DFT results

We ran PBE on AgCuBr₂ (P4̄m2) (remark: doubtful: the cell and its end members may not have kept one structure) and found that its ΔH_mix relative to AgBr (F4̄3m) and CuBr (F4̄3m) is 6.116 meV/atom.